First-principles data

Formula & Symmetry & System & Method & Remark & Result \\
\hline
an adlayer of atomic C on Al-terminated Al3Ta(110) & - & 1.4 nm² cell & RPBE//rev-vdW-DF2 & not checked against measurements; the surface itself rearranges; lies above a mixture of thinner and denser layers in rev-vdW-DF2 & mean formation energy per adsorbate (2.2 per nm², against CH4(g) and H2(g)) 2.88 eV; mean formation energy per adsorbate (4.3 per nm², against CH4(g) and H2(g)) 2.74 eV; mean formation energy per adsorbate (6.5 per nm², against CH4(g) and H2(g)) 2.59 eV; mean formation energy per adsorbate (8.6 per nm², against CH4(g) and H2(g)) 2.54 eV \\
polar o-ZrO2 with 3.12% of the cations replaced by Sr and 1.56% of the O sites left vacant as compensation & - & ε_biax = +1%, (001) film, one Zr31SrO63 SQS, monodomain, axes: 1 long, 3 along P (P = 0 in fluorite) & DFT (PBEsol) & not checked against measurements & elastic constant C44 76 GPa; elastic constant C55 69 GPa; elastic constant C66 98 GPa \\
CHCl⁺ → Cl⁺ + CH in the gas phase & - & - & ωB97M-V//ωB97X-D3(BJ) & not checked against measurements & dissociation energy at 0 K 7.94 eV \\
the gas-phase dissociative ionization e⁻ + GeMe3Et → GeMe2Et⁺ + CH3 + 2 e⁻ & - & - & PBE0-D3(BJ)//ωB97X-D3(BJ) & not checked against measurements & thermochemical threshold energy at 0 K 9.52 eV \\
m-HfO2 & - & Al_Hf, charge +1, spin 1, about C1 symmetry, nucleus: O with 3 Hf at 2.05 to 2.15 Å, 4.65 Å from the atom with the most spin & hybrid DFT (HSE06) & a lower, rearranged state exists & principal ¹⁷O hyperfine value (smallest in size) 0.66 MHz; principal ¹⁷O hyperfine value (middle in size) 0.86 MHz; principal ¹⁷O hyperfine value (largest in size) -21.4 MHz; core-polarization part of the isotropic ¹⁷O hyperfine coupling 6.20 MHz \\
gas-phase dissociation PH2(SiMe3) → PH2 + SiMe3 & - & - & ωB97M-V//ωB97X-D3(BJ) & not checked against measurements & bond dissociation energy at 0 K 3.29 eV \\
free-standing (100) slab of tetragonal (P42/nmc) ZrO2 with 8 cation layers & - & -1.5% biaxially strained bare slab, indexed to a 3.6 × 3.6 × 5.2 Å cell & HSE06 on r2SCAN+rVV10 geometries & not checked against measurements & energy of the equally strained crystal that it was cut from relative to the bulk monoclinic (P21/c) phase without strain 106.4 meV per cation \\
layered Y-doped Pca2₁ HfO2, Y on 6.25% of cation sites filling adjacent cation planes ⊥ b in turn, with compensating vacancies on 1.56% of O sites & - & zero stress, Hf30Y2O63 supercell, homogeneous polarization switching via the tetragonal phase & DFT (LDA) & the same calculation in r2SCAN+rVV10 missed its lab check; real films switch at far lower fields & intrinsic coercive field from the path's steepest slope (forward) 14.6 MV/cm; intrinsic coercive field from the path's steepest slope (backward) 11.8 MV/cm \\
Si2N2O & - & O recoil, single 20.6 eV recoil event, 200-atom sinoite supercell with a > b > c at 0 K, struck atom 2-fold coordinated by Si, momentum directed away from a bond partner and tilted approx. 3° from that bond, at 29° to the direction of a bonded atom and 99° to the c axis, initial line of flight passing 0.5 Å from the N atom 2.7 Å ahead & DFT (r2SCAN) & not checked against measurements & energy stored in the relaxed damage 8.46 eV \\
beta-Si3N4 & P63/m & Mg on Si's site next to a vacancy of N, on the N site with 3 Si neighbours at a mean 1.73 Å, net spin 0 μB at charge -1 and 1 μB at charge -2 & HISS + one-dimensional multiphonon theory with HSE06 coupling & such values missed their lab check badly, and real capture can be far faster & direct multiphonon capture cross-section at 300 K (electron capture at charge -1) 2.7e-19 cm² \\
HCl adsorbed on the bare (110) facet of Ta & - & non-dissociative adsorption, θ = 0.81 nm⁻² & r2SCAN+rVV10 & at best metastable, as a reacted form is lower in r2SCAN+rVV10 & shortest bond from adsorbate Cl to surface Ta 2.72 Å; largest change in Cl-H bond length on adsorption 0.016 Å \\
gas-phase reaction ZrCl4(OMe2) → ZrCl4 + Me2O & - & - & PBE0-D3(BJ) & - & Zr-O distance to the leaving ligand in the reactant 2.377 Å; total Wiberg-Mayer bond order to the leaving ligand 0.25; relaxed force constant of the bond that breaks 61 N/m; Bader charge on the leaving ligand in the reactant 0.04 e; electronic dissociation energy to unrelaxed fragments 109 kJ/mol \\
N on O's site in a stack of amorphous SiO2 between TaN(001) electrodes with 4.0 more O per nm² & - & 2.3 Å from the outermost electrode layer at interface 1, site with 1 Si + 1 Ta nearest neighbours, areal density 8.0×10¹³ cm⁻² & LAK & one site in one model & number of Bader electrons that the electrode gains from the defect -0.24; Bader charge of the N atom -1.73 e \\
interstitial H in a stack of monoclinic HfO2(010) between Mo(110) electrodes with 5.6 more O per nm² & - & d = 1.6 Å from the electrode's outermost plane, interface 1, 9.4×10¹³ cm^-2 & hybrid DFT (HSE06) & one site in one model & number of Bader electrons that the electrode gains from the defect -0.32; Bader charge of the H atom -0.50 e \\
a 4-layer stack of WSe2 in AbA BcB AbA BaB stacking & - & sites lettered from the bottom, anions in capitals & r2SCAN+rVV10 & - & lattice constant (fixed at the lone layer's) 3.303 Å \\
in-plane S divacancy in free-standing monolayer GaS & - & - & hybrid DFT (HSE06) & such sites, shapes and spins missed their lab check & net spin moment (charge +2) 0.0 μB; net spin moment (charge +1) 1 μB; net spin moment (charge 0) 0.0 μB; net spin moment (charge -1) 1 μB; net spin moment (charge -2) 0.0 μB \\
bilayer HfS2 in the antiparallel AbC CbA configuration & - & under +2% biaxial strain, stacking listed bottom to top, anions in uppercase & r2SCAN+rVV10 & not checked against measurements & energy relative to AbC AcB stacking 63.10 meV per unit cell; interlayer spacing between the facing atomic planes 3.616 Å \\
polar o-HfO2 with 6.25% of the cations replaced by Gd and 1.56% of the O sites left vacant as compensation & - & ε_biax = -3%, (111) film, one Hf30Gd2O63 SQS, monodomain, axes: 1 long, 3 along P (P = 0 in fluorite) & DFT (PBEsol) & not checked against measurements & elastic constant C11 417 GPa; elastic constant C22 396 GPa; elastic constant C33 384 GPa; elastic constant C23 141 GPa; elastic constant C13 151 GPa; elastic constant C12 184 GPa \\
Si0.5Ge0.5(100)-(2×1), with one H on each dimer atom & - & etch step (*Ge)2(*SiH)GeF + HF(g) → (*Ge)2GeF2 + *SiH2 (HF breaking the Ge-Si dimer bond), 1.22 nm² cell & HSE06-D3(BJ)//r2SCAN+rVV10 & r2SCAN+rVV10 missed its lab check on barriers; one random arrangement of the alloy & activation barrier (from the adsorbed state) 1.59 eV; transition-state energy (relative to the separated reactants) 1.18 eV; reverse barrier 1.80 eV \\
gas-phase dissociative electron attachment e⁻ + Ge(allyl)Me3 → Ge(allyl)Me2 + CH3⁻ & - & - & ωB97M-V//ωB97X-D3(BJ) & not checked against measurements & thermochemical threshold energy at 0 K 3.36 eV \\
an isolated pair of neutral Fe and Te atoms & - & lowest electronic state found, positive if the Te end is positive & scalar-relativistic r2SCAN & - & dipole moment (2.2 Å apart) -4.09 D \\
polar o-Hf0.5Zr0.5O2 with 3.12% of the cations replaced by Ba and 1.56% of the O sites left vacant as compensation & - & ε_biax = +1%, (001) film, one Zr16Hf15BaO63 SQS, monodomain, axes: 1 long, 3 along P (P = 0 in fluorite) & DFT (LDA) & not checked against measurements & piezoelectric constant e33 -1.88 C/m²; piezoelectric constant e31 -1.62 C/m²; piezoelectric constant e32 -1.75 C/m²; piezoelectric constant e15 -0.29 C/m²; piezoelectric constant e24 0.59 C/m² \\
a-TiO2 slab with 4.1 surface OH per nm² & - & reaction O-H* + Ru(EtCp)2 → O-Ru(EtCp)* + EtCpH (Ru(EtCp)2 = bis(ethylcyclopentadienyl)ruthenium) at a full inhibitor layer of trimethoxy(propyl)silane (bound by Si(nPr)(OMe)3 + H* → SiC5H13O2* + CH4O; 2.0 per nm²), less one molecule per cell,, simulation cell cross-section 1.46 nm² & r2SCAN+rVV10 & one patch of a glass that a learned potential made & reacting H-C distance at the transition state 1.39 Å; reacting Ru-O distance at the transition state 2.13 Å; reacting O-H distance at the transition state 1.21 Å; reacting Ru-C distance at the transition state (shortest of 5) 2.21 Å; reacting Ru-C distance at the transition state (longest of 5) 3.02 Å \\
gas-phase dissociation TeH(vinyl) → TeH + C2H3 & - & - & B2GP-PLYP-D3(BJ)//ωB97X-D3(BJ) & not checked against measurements & bond dissociation energy at 0 K 2.58 eV \\